{"formula": "hexagonal As1 Te3 Zr3(11-20) surface", "sg": "P63/m", "xc": "DFT (PBEsol)", "γ_surf [J/m2]": 0.90}
{"formula": "triclinic Hf15 Ni1 O32(111) surface", "sg": "P1", "case": "ISPIN = 1", "xc": "DFT (r2SCAN)", "remark": "may be polar", "γ_surf [J/m2]": 1.36}
{"formula": "trigonal Al1 Ga1 N2(01-13) surface", "sg": "P3m1", "xc": "r2SCAN+rVV10", "γ_surf [J/m2]": 2.94}
{"formula": "rhombohedral P1 S1 Y2(10-17) surface", "sg": "R-3m", "xc": "DFT (r2SCAN)", "γ_surf [J/m2]": 1.06}